crystal	symmetry	system	theory	density of states within about 0.4 eV of the Fermi level [states/eV per atom]	spin polarisation near the Fermi level [%]	largest spin moment on one atom [μB]
Ni₁₃Al₃	Amm2, #38	lead atom occupying an aluminum lattice site (next to 2 Al and 10 Ni), sublattice concentration 1/6	PBEsol	1.472	-12.84	0.180